DFT results

Compound & Space group & Case & Functional & Remark & E$_{form}$ [eV] \\
\hline
SrCa$_{2}$Ir & Cmcm & neutral antisite Sr on the Ca sublattice, pure-element reservoirs, 24-atom supercell & r²SCAN & - & 0.28 \\
Ag2Cu3Al8 & Cmmm & neutral Al vacancy (10-fold site), 26-atom cell, from the pure elements & LDA & doubtful: it includes the strain energy of another functional's geometry & 1.43 \\
KCdCO3F & P-6c2 & neutral O vacancy, 42-atom cell, from the pure elements & SevenNet-l3i5 (machine-learned potential) & - & 3.95 \\
ordered W$_{0.25}$Mo$_{0.75}$SeTe & Pmm2 & neutral antisite W on the Se sublattice (next to 2 Mo and 1 W), pure-element reservoirs, 24-atom supercell & MS2 & doubtful: it includes the strain energy of another functional's geometry & 5.72 \\
UBiTe & P4/nmm & neutral Te vacancy, 24-atom cell, from the pure elements & PBEsol & - & 3.90 \\
La$_{4}$InGe & P2$_{1}$/m & neutral interstitial La, pure-element reservoirs, 24-atom supercell & vdW-DF2 & doubtful: it includes the strain energy of another functional's geometry & 1.81 \\
BeCdHgS$_{3}$ & P3m1 & neutral Hg vacancy defect, pure-element reservoirs, 24-atom supercell & PBEsol & doubtful & 1.94 \\
TaS$_{2}$H & R3m & neutral interstitial H, pure-element reservoirs, 28-atom supercell & HSE06+D3(BJ) & doubtful: it includes the strain energy of another functional's geometry & 2.13 \\
Hf3Zr4TiN8 & Cm & neutral N interstitial, 48-atom cell, from the pure elements & BEEF-vdW & doubtful: it includes the strain energy of another functional's geometry & 3.02 \\
Tl$_{2}$InBiBr$_{6}$ & R3 & neutral H interstitial, pure-element reservoirs, 30-atom supercell & BEEF-vdW & doubtful: it includes the strain energy of another functional's geometry & 1.40 \\
V$_{5}$GaB$_{2}$ & I4/mcm & neutral H interstitial, pure-element reservoirs, 32-atom supercell & r²SCAN & - & -0.97 \\
Mn$_{2}$Fe$_{3}$Ni$_{3}$ & P4mm & neutral Mn vacancy defect (next to 4 Fe and 8 Ni), pure-element reservoirs, 32-atom supercell & r²SCAN & - & 2.54 \\
ordered Y$_{3}$Ta$_{0.5}$Nb$_{0.5}$O$_{7}$ & C2/m & neutral Y vacancy defect (site 3 of 3), pure-element reservoirs, 44-atom supercell & r2SCAN+D3(BJ) & - & 14.32 \\
ordered Zr$_{0.5}$Ti$_{0.5}$SeTe & P3m1 & neutral Te vacancy defect (next to 3 Zr), pure-element reservoirs, 24-atom supercell & r2SCAN+D3(BJ) & - & 3.02 \\
Fe3Co2Pt3Ni4 & Pm & neutral Co vacancy (next to 4 Fe, 2 Ni and 6 Pt), 24-atom cell, from the pure elements & r²SCAN & doubtful: it includes the strain energy of another functional's geometry & 1.12 \\
antiperovskite Rb$_{3}$AuO & Pm$\bar{3}$m & neutral Ar interstitial, pure-element reservoirs, 40-atom supercell & r²SCAN & - & 0.73 \\